First-principles data

amorphous InGaZnO4 of low density (5.53 g/cm³), O atom (bonded to 3 In; 2.88 Å from the defect) at interstitial H (charge -1; as H on metal; nearest metals In at 1.8 Å, In at 2.3 Å, Ga at 3.2 Å, Zn at 3.5 Å and Ga at 3.5 Å) by LAK on r2SCAN geometries (remark: such values missed their lab check; a learned potential made the glass; usually not the lowest form at this charge) -> nuclear quadrupole coupling constant C_Q of ¹⁷O 4.80 MHz
Si(001)–SiO2 interface model 3, interstitial H (charge +1; 0.5 Å into the amorphous SiO2 from the interface; nearest its centre are H at 0.0 Å, Si at 1.5 Å and O at 2.4 Å) in a stack by PBEsol on HSE06 geometries (remark: atoms' shifts narrowly missed their lab check; one small model of the interface; includes a wider rearrangement of the stack) -> initial-state contribution to the defect-induced Si 2p binding-energy shift ΔEB of an individual atom 3.1 Å from the defect center (algebraically lower of 2 distinct shifts at that distance) 0.92 eV, defect-induced Si 2p BE shift without final-state effects (one atom 3.1 Å from the defect center, higher signed value of the 2 site types there) 1.43 eV, initial-state shift in the 1s binding energy of one oxygen atom caused by the defect centered 3.1 Å away 0.32 eV, defect-induced ΔEB(Si 2p) (initial state, averaged over 2 atoms 3.2 Å from the defect center) 0.35 eV, initial-state shift in the 2p binding energy of one silicon atom caused by the defect centered 3.3 Å away 0.37 eV, initial-state shift in the 1s binding energy of one oxygen atom caused by the defect centered 3.4 Å away 0.30 eV